Nd₂MgSnO₆ (P2₁/c) was studied in DFT (r2SCAN), where its isochoric specific heat capacity (298 K) equals 0.374 J/(g K). SrSc₂O₄ (strontium scandate) (Cmcm) was studied in DFT (r2SCAN), where its isochoric specific heat capacity (298 K) equals 0.576 J/(g K).